lanthanum and tantalum co-doped tetragonal-phase ZrO2 (P42/nmc), at 6.25% and 6.25% of cation sites, respectively, clamped to the polar phase's (001) plane at 0% biaxial strain, in its own lowest orientation, one quasi-random Zr28La2Ta2O64 cell
functional: DFT (PBEsol)
remark: not checked against measurements
pseudocubic lattice parameter, shortest axis: 5.086 Å
bpc (apc ≤ bpc ≤ cpc): 5.098 Å
length of the longest pseudocubic cell edge: 5.276 Å

bare (110) face of molybdenum, reaction MoOCl4 → MoOCl3* + Cl* at a full inhibitor layer of aniline (bound by aniline → C6H6N* + ½ H2; 2.6 per nm²), less one molecule per cell,, 1.54 nm² cell
functional: r2SCAN+rVV10
QTAIM charge of the reacting Cl atom at the transition state: -0.67 e

TiSi(011) surface (Pnma), outer planes as cut: Ti2/Ti2/Si2/Si2 at depths of 0.0/0.7/1.5/2.1 Å, axes: 6.5 × 3.6 × 5.0 Å
functional: rev-vdW-DF2
remark: not checked against measurements
E_surf (at mid-range chemical potentials): 3.27 J/m²
E_surf (Si-poor limit): 3.10 J/m²
E_surf (Si-rich limit): 3.45 J/m²

amorphous In-Ga-Zn oxide (In:Ga:Zn = 2:2:1), O atom (bonded to 2 In and 1 Ga at 1.85 to 2.17 Å), defect-free, quenched sample 7
functional: DFT (r2SCAN)
remark: such values missed their lab check; a learned potential made the glass
nuclear quadrupole coupling constant C_Q of ¹⁷O: 4.32 MHz
asymmetry parameter of the nuclear quadrupole interaction: 0.66

amorphous InGaZnO4 surface bearing 6.9 OH groups per nm², reaction O-H* + Ru(EtCp)2 → O-Ru(EtCp)* + EtCpH (Ru(EtCp)2 = bis(ethylcyclopentadienyl)ruthenium), 1.16 nm² cell, gas at 10 Pa
functional: transition-state theory on rev-vdW-DF2//r2SCAN+rVV10
remark: this method missed its lab check on sticking probabilities; crowded by its periodic images; one patch of a glass that a learned potential made; the slab has a lower form
Arrhenius activation energy for reaction from the adsorbed state (250 °C): 1.73 eV
log k (base 10, k in s⁻¹) for the surface reaction from the adsorbed state at 250 °C: -4.4

(100)-oriented surface of P21/c monoclinic HfO2, with water at a chemical potential of -1.5 eV from a free molecule's energy at 0 K, lowest termination found
functional: r2SCAN+rVV10
remark: not checked against measurements
water coverage: 7.4 H2O per nm²

isolated neutral Cr–Mo diatomic system, lowest electronic state found, head-on collision, by centre-of-mass energy
functional: scalar-relativistic LDA
remark: not checked against measurements
closest-approach distance at 1 eV: 1.437 Å
closest-approach distance at 3 eV: 1.400 Å
closest-approach distance at 10 eV: 1.312 Å
closest-approach distance at 30 eV: 1.178 Å
closest-approach distance at 100 eV: 0.982 Å
closest-approach distance at 300 eV: 0.791 Å

aqueous cleavage of the Si-O bond of Si(CH3)3-OSi(OH)3 (a cluster model of a silylated oxide or low-k film) by water (helped by NH3), 3 further explicit waters, etchant at 1 mol/L, an alternative to the lowest path found, associative path
functional: LC-ωPBE-D3(BJ)/SMD//B3LYP-D4
remark: this method missed its lab check
Gibbs free energy barrier at 25 °C (largest rise from the reactants or any preceding minimum): 101.2 kJ mol⁻¹

In-substitutional Bi in freestanding ML InSe
functional: r2SCAN+rVV10
remark: such values missed their lab check
trap level Et − Ev (0/-): 2.27 eV
trap depth Ec − Et (0/-): -0.20 eV
charge-state transition energy E(0/-1) on the absolute vacuum scale: -4.00 eV

anatase TiO2 supercell of 12 formula units with 2 Ti replaced by Y and 1 O vacancy, lowest arrangement found, stress-free, space group P1, the ideal anatase cell's axes a ≤ b, single domain at 0 K and fixed strain
functional: DFT (PBEsol)
remark: the same calculation in r2SCAN+rVV10 missed its lab check; the cell is polar, so this may be a frozen ferroelectric's response
smallest principal value of the zero-frequency dielectric tensor: 20.9
middle eigenvalue of the static dielectric tensor: 29.4
highest principal value of the static permittivity tensor: 51.1

a-Ga-Zn-O (cation ratio Ga:Zn = 1:1), H atom (neighbours Ga at 1.61 Å (which has 3 O), Zn at 1.68 Å (3 O); nearest O at 2.57 and 2.73 Å) at an O vacancy holding one H (charge 0; as H on metal; the missing O was bonded to 2 Ga and 1 Zn; nearest metals Ga at 1.6 Å, Ga at 2.0 Å, Zn at 2.2 Å, Ga at 3.3 Å and Ga at 3.5 Å)
functional: DFT (r2SCAN)
remark: not checked against measurements; a learned potential made the glass; it may ionize in a larger cell; this form is never the stable one in HSE06
isotropic part of the ¹H hyperfine tensor: 82.7 MHz
smallest-magnitude principal value of the ¹H hyperfine tensor: 75.9 MHz
second-strongest principal hyperfine coupling to the hydrogen-1 nucleus: 76.7 MHz
principal value of A(¹H) with the largest magnitude: 95.6 MHz

N on O's site in amorphous In-Zn oxide (In:Zn = 2:1), charge +1, as N bonded to an O, with O bonded to Zn at 1.92 Å, In at 2.23 Å, and N bonded to In at 2.21 Å, In at 2.21 Å, In at 2.25 Å
functional: DFT (r2SCAN)
remark: a learned potential made the glass; in a larger cell the conduction band may take its electrons
R_O-N: 1.501 Å
highest harmonic vibrational frequency of the defect atoms (host fixed): 791 cm⁻¹
net charge on that O (Bader partitioning): -0.89 e
net charge on that N (Bader partitioning): -0.88 e

F-adsorbed diamond(100) (θ = 15.8 F/nm², clean starting surface: 2×1, symmetric dimers), reaction HF(g) → F(surface) + 1/2 H2(g), 1.01 nm² cell
functional: r2SCAN+rVV10
remark: this method missed its lab check on metals; r2SCAN+rVV10's magnetism here may be an artefact
coverage-averaged reaction energy, 0 → this coverage: -1.00 eV

Ta substituting for one Ru atom at a depth of 2.2 Å in Ru/Si-terminated RuSi(110) (CsCl structure)
functional: r2SCAN+rVV10 on rescaled rev-vdW-DF2 geometries
remark: the same calculation in rev-vdW-DF2 missed its lab check on pure metals
E_f(Ta_Ru) with respect to solid Ta and Ru: 1.72 eV
segregation energy relative to the equivalent site 4.2 Å below the surface (negative if this site is favored): -0.59 eV

zinc-blende GaAs, H_{i}–v_{As} pair, charge +1, spin 1/2, about Cs symmetry, nucleus: Ga with 3 As at 2.46 to 2.48 Å and 1 H at 2.79 Å, with the most spin
functional: hybrid DFT (HSE06)
remark: this charge is never the stable one; the isotropic part lacks core polarization
⁶⁹Ga principal hyperfine coupling constant (smallest in magnitude): 1552 MHz
⁶⁹Ga principal hyperfine coupling constant (second largest in magnitude): 1556 MHz
principal value of A(⁶⁹Ga) with the greatest magnitude: 1769 MHz

initially bare CoSi2(111), ending in a Si-Co-Si trilayer, after adsorbing 12.8 F per nm², removal of one surface atom as CoF3(g), 1.10 nm² cell
functional: rev-vdW-DF2//r2SCAN+rVV10
remark: not checked against measurements; a rebuilt layer, which a real surface needn't reach; an upper bound
ΔE_removal at the most favorable site found, with any ligands drawn from the surface: 7.41 eV

organosilica glass (SiCOH) with Si:CH3 = 3:1 (model composition Si30C10O55H30), reaction Si-O + NH3 → Si-NH2 + H-O of one molecule with one Si-O bond, at one 1.63 Å bond picked for a low transition state, with the attacked Si bonded to 4 O, and the leaving O to 2 Si at an angle of 126° to the bond, at the transition state
functional: r2SCAN+rVV10
remark: the glass is a bond-switching model
Bader charge on the attacked Si atom: 3.22 e
q_Bader(leaving O): -1.54 e
Bader charge q of the N from the incoming molecule: -1.52 e
q_Bader(transferred H): 0.58 e

amorphous SiO2 bearing 4.1 OH groups per square nanometer, F atom (in F4W; bonded to W; one of 4 alike) of the adsorbed product of the step O-H* + O-WF5* → (O)2WF4* + HF (earlier: WF6 binds at O-H and loses F as HF), coverage 0.69 per nm²
functional: r2SCAN ΔSCF on r2SCAN+rVV10 geometries
remark: not checked against measurements; one small patch, and a learned potential made the glass; the surface is metastable, as it has a lower form; the product may have lower forms
F 1s core-level shift (CLS) from the line of F bound to W in gas-phase WF6: -1.88 eV
F 1s initial-state shift vs. W-bound F in WF6(g): -0.83 eV
final-state contribution to the F 1s core-level shift relative to F bonded to W in gas-phase WF6: -1.05 eV

TiSi2(131) surface step SiClF(ad) → SiF(ad) + Cl(ad) (Strukturbericht C54, Si/Ti-terminated, cell edges a < b < c)
functional: harmonic transition-state theory on optB88-vdW//rev-vdW-DF2
remark: the same calculation in rev-vdW-DF2 missed its lab check on barriers; no saddle was found on the path
lg(k_fwd/s⁻¹) at 200 °C: 13.0
lg(k_fwd/s⁻¹) at 300 °C: 13.1
lg(k_fwd/s⁻¹) at 400 °C: 13.1
common logarithm of the rate constant of the back reaction in s⁻¹ per site, at 300 °C and unit coverages: 8.3

transition state of the gas-phase reaction Ru(cymene) + Si(OH)(NH2)3 → RuH(OSi(NH2)3)(cymene), singlet path; second reactant: a molecular model of a silanol on nitride; surface modeled: silicon nitride; cymene: p-cymene
functional: ωB97X-D3(BJ)
remark: another of the model's groups binds in the highest saddle, which may lie too low
distance between the H and O atoms of the bond being broken: 1.19 Å
Mayer bond order of the scissile hydrogen–oxygen bond: 0.48
forming Ru–H bond length: 1.73 Å
BO_Mayer(Ru–H) of the forming bond: 0.48
forming Ru–O bond length: 2.25 Å
BO_Mayer(Ru–O) of the forming bond: 0.28

product-side complex along the gas-phase abstraction path from TiCl4 + CH3 to TiCl3 + CH3Cl, doublet
functional: ωB97X-D3(BJ)
relative entropy at 298 K and 1 bar (vs. separated reactants): -107.7 J/(mol K)
sum of Hirshfeld atomic charges Σq over the fragment from reactant 1: -0.19 e
α minus β electron population on the first reactant's atoms: 0.99

gaseous GaOBr, name: bromooxogallium
functional: ωB97M-V without VV10//ωB97X-D3(BJ)
remark: not checked against measurements
static isotropic electronic polarizability α_iso: 7.79 Å³

W(110) (clean surface), ordered monolayer of the thiol C7H8S (R-SH → RS* + ½ H2, R = benzyl), 4.72 molecules per nm², 2 per cell
functional: rev-vdW-DF2
remark: not checked against measurements
grafting energy per molecule from the vapour onto the ungrafted surface (favourable when negative): -2.79 eV
SAM formation energy per area vs the unfunctionalized surface and gas-phase precursor (favorable when negative): -13.2 eV/nm²
bare-surface work function Φ0: 5.09 eV

exchange reaction AlCl3(g) + Al(CH3)3(g) → Al(CH3)Cl2(g) + Al(CH3)2Cl(g)
functional: collision theory for hard spheres 5 Å across
remark: not checked against measurements; no saddle was found, and the real rate may be far lower; the pair may be trapped as a complex
common logarithm of an upper bound on the second-order rate coefficient in cm³ molecule⁻¹ s⁻¹ at 100 °C in the infinite-pressure limit: -9.5
common logarithm of an upper bound on the second-order rate coefficient in cm³ molecule⁻¹ s⁻¹ at 200 °C in the infinite-pressure limit: -9.4
common logarithm of an upper bound on the second-order rate coefficient in cm³ molecule⁻¹ s⁻¹ at 300 °C in the infinite-pressure limit: -9.4
common logarithm of an upper bound on the second-order rate coefficient in cm³ molecule⁻¹ s⁻¹ at 400 °C in the infinite-pressure limit: -9.4

rutile-structured TiO2 with Ti-site co-substitution of 2 Ga and 2 Sb per 8-f.u. supercell, lowest arrangement found, stress-free, space group Cmmm, the ideal rutile cell's axes a ≤ b, single domain at 0 K and fixed strain
functional: r2SCAN+rVV10 with PBEsol's Born charges and ε∞
remark: this method missed its lab check; undoped rutile TiO2 comes out much too soft
dielectric constant along c between fields of ±1 MV/cm: 78.9
P_ind along c (E = 1 MV/cm): 6.90 μC cm⁻²
energy storage density at 1 MV/cm along c: 3.32 J/cm³

amorphous Si3N4 with 4.3 NH2 and 4.3 NH per nm², reaction N-H* + Ru(EtCp)2 → N-Ru(EtCp)* + EtCpH (Ru(EtCp)2 = bis(ethylcyclopentadienyl)ruthenium), 1.16 nm² cell, gas at 10 Pa
functional: transition-state theory on rev-vdW-DF2//r2SCAN+rVV10
remark: this method missed its lab check on sticking probabilities; a higher saddle may lie on the way; a lower path may exist; its edge-sharing tetrahedra may be unusually reactive; one patch of a glass that a learned potential made; the slab has a lower form
log10 of the rate constant of the reverse reaction in s⁻¹ at 250 °C: 9.4
log10 of the reaction probability per surface collision at 250 °C: -20.7

Zr-doped wurtzite Al0.75Sc0.25N with Zr on 6.25% of cation sites and charge-compensating vacancies on 2.08% of cation sites, stress-free, one quasi-random Al32Sc12Zr3N48 cell
functional: r2SCAN+rVV10
volume per cation: 22.92 Å³
ratio of the c to the a lattice parameter: 1.506
⟨u⟩: 0.4037

AlN(0001) with H2O adsorbed on a quarter of the first-layer Al atoms and OH on all the others, Cl atom (in Cl3Hf; bonded to Hf; accepting an H bond from O; one of 3 alike) of reacted HfCl4 (split into Cl3Hf (on O) and Cl (with no bond to the surface)), coverage 1.00 per nm²
functional: r2SCAN ΔSCF on r2SCAN+rVV10 geometries
remark: not checked against measurements; the slab has an unscreened polarization field; the surface is metastable, as it has a lower form; other products may be lower
Cl 2p3/2 core-level shift (CLS) from the line of Cl bound to Hf in gas-phase HfCl4: -2.96 eV
Cl 2p3/2 initial-state shift vs. Hf-bound Cl in HfCl4(g): -1.93 eV
final-state contribution to the Cl 2p3/2 core-level shift relative to Cl bonded to Hf in gas-phase HfCl4: -1.03 eV

hydrolysis of the Si–C bond of Si(CH3)3-CH3 (a low-k organosilicate cluster model) in aqueous solution, 3 further explicit waters, in pure water, dissociative path
functional: r2SCAN-D4/SMD//B3LYP-D4
remark: this method missed its lab check
Gibbs free energy barrier at 25 °C (largest rise from the reactants or any preceding minimum): 202.7 kJ mol⁻¹
log10 of the reaction rate per bond in 1/s from the Eyring equation for pure water at 25 °C: -22.7

Si(111) with H termination away from the reaction site, reaction Si2H6(g) → SiH3* + SiH3* (dissociative adsorption) at two neighbouring top atoms (bare Si and bare Si), 1.15 nm² cell
functional: transition-state theory on rev-vdW-DF2//r2SCAN+rVV10
remark: r2SCAN+rVV10 missed its lab check on barriers
lg(r/s⁻¹) per free surface site, gas → TS, 1 Torr, 400 °C: 0.8
lg(r/s⁻¹) per free surface site, gas → TS, 1 Torr, 600 °C: 1.3
lg(r/s⁻¹) per free surface site, gas → TS, 1 Torr, 800 °C: 1.6
lg(r/s⁻¹) per free surface site, gas → TS, 1 Torr, 1000 °C: 1.9
log10 k_ads→TS (k in s⁻¹) at 400 °C: 8.0
log10 k_ads→TS (k in s⁻¹) at 600 °C: 8.9

2H-WSe2, As_{Se} center, with the pure elements as reservoirs
functional: r2SCAN+rVV10 with HSE06 band edges
remark: not checked against measurements
formation energy for EF in the middle of the band gap: 1.08 eV
favored charge state for the Fermi level at the gap center: -1 e

aqueous conversion of [MnF(OH)(H2O)4] (octahedral, sextet) to [MnF(OH)(H2O)3] (trigonal bipyramidal, sextet), balanced by liquid water
functional: ωB97M-V/SMD//B3LYP-D4 with no outer waters
remark: not checked against measurements
standard Gibbs free energy change at 25 °C: -5.9 kJ mol⁻¹